First-principles data

A (010)-oriented surface of calcium magnesium carbide CaMgC₄ [#8] (7.4 Å thick) was studied in DFT-PBE, where its mean distance to the nearest neighbour equals 1.607 Å, its distance between the film's outermost nuclei equals 6.178 Å and its shortest distance between two atoms equals 1.254 Å.
Within DFT-r2SCAN, C substituting for N (next to 3 Mn and 3 Mo) in magnesium manganese molybdenum nitride MgMnMo₂N₄ [#164] (25% C doping) is found to have a density of states within about 0.4 eV of the Fermi level of 0.164 states/eV per atom, a spin polarisation near the Fermi level of -10.06 %, a net spin moment of the cell of 3.981 μB and a largest spin moment on one atom of 3.356 μB.
A 2D sheet of lead bromide PbBr₂ [#62] (1 monolayer) was studied in DFT (LDA), where its cleavage energy equals 0.1 J/m².
A sheet of BiSbTe3 [P21/m] (1 layer) was studied in HSE06@PBE, where its calculated band gap equals 1.3 eV.
Within HSEsol, the (100) surface of Pb4SnS4Se [I4mm] (6.4 Å film) is found to have a calculated band gap of 0.8 eV.
A neutral Ge-site vacancy (next to 1 Ge and 3 Si) in ordered Ge₀.₃₇₅Si₀.₆₂₅ [#35] (32-atom cell, Ge-rich growth conditions) was studied in DFT-r2SCAN, where its formation energy equals 3.7 eV.
Within DFT-r2SCAN, Y substituting for La in AuCu3-type LaSn₃ (1 out of 8) is found to have a lattice constant a of 4.789 Å, a mean distance from the doped site to its 12 nearest neighbours of 3.336 Å and a change in volume per atom of -0.784 %.
intermetallic Co₂AgCu [#1] was studied in MACE-MPA-0 (machine-learned potential), where its volume equals 13 Å³ per atom.
Within MACE-MPA-0 (machine-learned potential), a neutral Zr antisite on the Hf site in ordered Hf₀.₅Zr₀.₅O₂ [#59] (vs. pure elements, 48 atoms/cell) is found to have a formation energy of 0.6 eV.
Within rev-vdW-DF2, ZrPt₂Se₃Te₃ [#8] is found to have a density of states within about 0.4 eV of the Fermi level of 0.271 states/eV per atom.
HfZr2S3 [R32] was studied in DFT-PBE, where its energy of mixing from HfS and ZrS in the P-6m2 structure equals 0.663 meV/atom.
Within MACE-MPA-0+D3(BJ) (machine-learned potential), the zinc hafnium oxide ZnHfO₃ [#161] is found to have an elastic constant C44 of 78.12 GPa, a Poisson's ratio (Hill average) of 0.243, a longitudinal speed of sound in a polycrystal of 5.289 km/s, a transverse speed of sound in a polycrystal of 3.083 km/s and an elastic Debye temperature of 448.3 K.